{"formula": "cubic Sc2O3", "sg": "Ia-3", "case": "interstitial Co", "xc": "HSE", "distance from the Co atom to its nearest neighbour, O (charge +3) [Å]": 1.94, "distance from the Co atom to its nearest neighbour, O (charge +2) [Å]": 2.08, "distance from the Co atom to its nearest neighbour, O (charge +1) [Å]": 2.14, "distance from the Co atom to its nearest neighbour, O (charge -1) [Å]": 1.87, "distance from the Co atom to its nearest neighbour, O (charge -2) [Å]": 1.86}